DFT results

## MeCHO adsorbed on amorphous SiO2 with 2.1 OSiMe3 and 2.1 OH per nm², coverage 0.69 per nm², reacted: C3H7O (with CH3 from the surface, on Si)
HSE06-D3//r2SCAN+rVV10 results
remark: not checked against measurements; one small patch, and a learned potential made the glass; the surface is metastable, as it has a lower form; other products may be lower
reactive adsorption energy relative to the gas-phase molecule (negative = exothermic): -1.87 eV

## amorphous InGaZnO4 of low density (5.53 g/cm³), O atom (bonded to 3 In and 1 Zn; 3.37 Å from the defect) at interstitial H (charge -1; as H on metal; nearest metals Zn at 1.6 Å, Ga at 2.0 Å, Zn at 3.0 Å, Zn at 3.1 Å and In at 3.2 Å)
r2SCAN results
remark: such values missed their lab check; a learned potential made the glass; usually not the lowest form at this charge
C_Q (e²qQ/h) of ¹⁷O: -2.00 MHz
EFG asymmetry parameter η: 0.38

## (111) surface of silicon with one H atop every top-layer Si atom, etch step Cl(g) → Cl (on the site's own Si), with none of the surface's bonds parted (the first reaction of Cl• near the Si-Si back bond of (*Si)3SiCl), A = 1.15 nm² per surface cell
HSE06-D3(BJ)//r2SCAN+rVV10 results
remark: this method missed its lab check on barriers; a barrierless path may exist; a structure isn't fully relaxed; another bond may react more easily; its electronic state is in doubt; semilocal DFT tends to lower or remove radicals' barriers; the etchant has already bound at the start; the saddle may be that of another motion
activation energy referenced to the starting configuration of the path: 0.48 eV

## Mo(cyclo[CCHCHCHCH])CpCl2 adsorbed on Mo(110)
rev-vdW-DF2 results
remark: some starts fell apart, so it may be short-lived
shortest molybdenum-molybdenum bond from adsorbate to surface: 2.41 Å
shortest C–Mo bond length between adsorbate and surface: 2.19 Å
shortest Cl–Mo bond length between adsorbate and surface: 2.55 Å
longest Mo–C bond in the adsorbed species: 2.46 Å
maximum C-C bond length within the adsorbate: 1.51 Å
Mo–Cl bond length in the adsorbate: 2.42 Å

## hydroxyl-covered monoclinic HfO2(-111) with OH densities of 2.3 nm⁻² (terminal) and 2.3 nm⁻² (bridging), surface O atom (bonded to Hf, and to Hf of the adsorbate; accepting an H bond from O; level with the adsorbate-free surface's top heavy atom) beside the adsorbed product of the step O-H* + Hf(OiPr)4 → O-Hf(OiPr)3* + iPrOH, adsorbate coverage of 0.76 per nm²
PBEsol ΔSCF on r2SCAN+rVV10 geometries results
remark: its lab check passed, but had no case like this; the product may have lower forms
O 1s BE (vs. E_vac of the adsorbate-free surface, one-point calibration to experiment): 535.07 eV
ΔBE(O 1s) vs. the substrate peak: -0.27 eV

## Si3N4 [P6_3/m], β-Si3N4 structure, equibiaxial tensile strain in the (11-20) plane, out-of-plane lattice relaxed
r2SCAN results
remark: past the first instability in r2SCAN
perpendicular strain ε_⊥ at an in-plane biaxial strain of 18%: -13.2 %
perpendicular strain ε_⊥ at an in-plane biaxial strain of 20%: -14.9 %
perpendicular strain ε_⊥ at an in-plane biaxial strain of 20.5%: -15.7 %

## elementary step *AlH(Me-amd) → *AlH + *Me-amd on Ru(0001), Me-amd: N,N'-dimethylacetamidinate
harmonic transition-state theory on optB88-vdW//rev-vdW-DF2 results
remark: the same calculation in rev-vdW-DF2 missed its lab check on barriers
log10(k_1/s⁻¹), forward step, T = 200 °C: 3.8
log10(k_1/s⁻¹), forward step, T = 300 °C: 4.9
log10(k_1/s⁻¹), forward step, T = 400 °C: 5.7
log10 of the reverse reaction rate per site in s⁻¹ at unit coverages and 300 °C: 10.0

## one Cr adatom on free-standing monolayer 1H-MoS2 with a pore made by emptying the three S columns around one ring, at its adsorption site
r2SCAN+rVV10 results
remark: this method missed its lab check
out-of-plane distance from the center plane of the sheet: 1.71 Å

## AlF2I/NiAl(110) with mixed Al/Ni termination
detailed balance with unit sticking on rev-vdW-DF2 results
remark: this method missed its lab check on binding energies; a bond is so stretched that an adsorbate may be little more than its pieces
base-10 logarithm of the desorption rate constant in s⁻¹ at 200 °C: -4.4
base-10 logarithm of the desorption rate constant in s⁻¹ at 300 °C: -0.8
base-10 logarithm of the desorption rate constant in s⁻¹ at 400 °C: 1.8

## monoclinic P21/c HfO2 with 6.25% cation-site Al doping and 1.56% of O sites vacant for charge compensation, in-plane lattice fixed to the polar phase's (001) plane at -2% biaxial strain, most stable orientation of this phase, one Hf30Al2O63 special quasirandom structure
HSE06 on r2SCAN+rVV10 geometries results
remark: not checked against measurements
calculated electronic band gap (counting any defect levels): 5.57 eV